{"compound": "ZrSi2", "space_group": "Cmcm", "system": "free-standing 0.42 nm diameter [100] nanowire, 3 atoms per repeat, as ZrSi2, in a competing spin state with moments of up to 0.45 μB that sum to 0.47 μB", "method": "RPBE on rescaled r²SCAN geometries", "remark": "not checked against measurements; another spin state competes", "specific ballistic conductance Gb/A along the wire axis at T = 300 K [×10¹⁵ S/m²]": 1.02}
{"compound": "OsAl", "space_group": "Pm-3m", "system": "freestanding [111]-oriented nanowire, 0.45 nm in diameter,, one 6-atom Al3Os3 unit per period, alternative magnetic configuration with atomic moments totaling 0.46 μB, the largest 0.25 μB", "method": "DFT (r2SCAN)", "remark": "not checked against measurements; another spin state competes", "specific ballistic conductance Gb/A along the wire axis at T = 300 K [×10¹⁵ S/m²]": 1.56}
{"compound": "Ru2Al3", "space_group": "I4/mmm", "system": "freestanding [100]-oriented nanowire, 0.92 nm in diameter,, one 15-atom Al9Ru6 unit per period, alternative magnetic configuration with atomic moments totaling 0.2 μB, the largest 0.12 μB", "method": "DFT (r2SCAN)", "remark": "not checked against measurements; another spin state competes", "specific ballistic conductance Gb/A along the wire axis at T = 300 K [×10¹⁵ S/m²]": 0.763}